Ta2Hf [Fd-3m] was studied in PBEsol (remark: without LO-TO splitting), where its top optical phonon equals 239 cm-1. Within PBE, Cu2MgSiO4 [P-3m1] (remark: doubtful) is found to have a density of states within about 0.2 eV of the Fermi level of 0.358 states/eV per atom.